Simulation summary

formula & symmetry & case & method & lowest optical phonon at the zone centre (negative if imaginary) [cm⁻¹] \\
\hline
trigonal AcCuTeO6 & P312, trigonal & +2.4% [11-20]/[0001] shear strain & MACE-MPA-0 (machine-learned potential) & 85.63 \\